First-principles data

Calculations on the reaction O-VCl3* + NH3 → O-VCl2(NH2)* + HCl (co-reactant's ligand exchange; following O-H* + VCl4 → O-VCl3* + HCl; the grafted V is bonded to one O and one OH of the surface) on hydroxylated α-cristobalite SiO$_{2}$(101) with 4.9 single silanols per nm² (surface cell area 1.63 nm²) with transition-state theory on HSE06-D3(BJ)//r2SCAN+rVV10 with a ωB97M-V cluster correction (remark: r2SCAN+rVV10 missed its lab check on barriers; a lower path may exist) yield a log10 of the rate of crossing the barrier in s⁻¹ (from the gas at 1 Torr, per free site, 400 °C) of -1.4, a log10 of the rate constant of crossing the barrier in s⁻¹ (from the adsorbed state, 100 °C) of -10.1, a log10 of the rate constant of crossing the barrier in s⁻¹ (from the adsorbed state, 200 °C) of -5.4, a log10 of the rate constant of crossing the barrier in s⁻¹ (from the adsorbed state, 300 °C) of -2.4 and a log10 of the rate constant of crossing the barrier in s⁻¹ (from the adsorbed state, 400 °C) of -0.2.